Simulation summary

Sc2Co3Si in P63/mmc, (10-10) surface, 4.3 Å film
functional: PBEsol+SOC
work function: 3.44 eV

TaNb4VN6 in R3, Fe substituting for V, 1 in 4
functional: hybrid DFT (HSE06)
density of states within about 0.4 eV of the Fermi level: 0.137 states/eV per atom
spin polarisation near the Fermi level: 1.08 %
net spin moment of the cell: 2.852 μB
largest spin moment on one atom: 3.383 μB

SmCuO2 in R-3m, (11-20) surface, 3.6 Å film
functional: DFT (r2SCAN)
surface energy: 0.73 J/m²

Pb5GeSe6 in P-62m
functional: HSE12s
remark: doubtful: the gap is so narrow that the bands may be inverted
mean electron effective mass: 0.14 electron masses

A15 Mo3Pt in Pm-3n, Zn substituting for Pt, 1 in 8
functional: DFT (r2SCAN)
density of states within about 0.4 eV of the Fermi level: 0.910 states/eV per atom

YRhAu2 in I-4m2, neutral Y-on-Au antisite (site 2 of 2), 32-atom cell
functional: DFT (r2SCAN)
density of states within about 0.4 eV of the Fermi level: 0.389 states/eV per atom

NaCl-type tin monoarsenide (110), film thickness 16.2 Å
functional: DFT-PBEsol
density of states within about 0.2 eV of the Fermi level: 0.426 states/eV per atom

Pd2CoCuIn8 in I4/mmm
functional: r²SCAN+rVV10
calculated band gap: 0.00 eV

Ta₂Nb₂Ru in I4/mmm
functional: SevenNet-l3i5 (machine-learned potential)
elastic constant C44: 28.40 GPa
Poisson's ratio (Hill average): 0.435
longitudinal speed of sound in a polycrystal: 4.613 km/s
transverse speed of sound in a polycrystal: 1.559 km/s
elastic Debye temperature: 204.2 K

ordered Na₀.₈Li₀.₂I (100) in Immm, film thickness 4.4 Å
functional: optB88-vdW
calculated band gap: 3.87 eV

Sc4FeRh3 in I4/mmm
functional: DFT (r2SCAN)
bulk modulus: 144 GPa

LaRuNiGa2 in P4/nmm, neutral Ga vacancy (4-fold site), 30-atom cell, from the pure elements
functional: BEEF-vdW
remark: doubtful: it includes the strain energy of another functional's geometry
formation energy: 1.37 eV

FeRh₂Al₃ in P4/mmm
functional: DFT-PBEsol
density of states within about 0.4 eV of the Fermi level: 0.555 states/eV per atom

OsTe2 in Pnnm, (010) surface, 12.8 Å film
functional: DFT (r2SCAN)
ionization potential: 4.85 eV

WGeAs (100) in C2/m, film thickness 12.0 Å
functional: DFT (LDA)
remark: doubtful: it includes the strain energy of another functional's geometry
surface energy: 1.84 J/m²

Ba₃Ag₂Sn₂, (001)-oriented film, roughly 8 angstroms thick, using the ordered phase's crystallographic axes, outermost tin atoms replaced by lead
functional: HSEsol
calculated band gap: 0.00 eV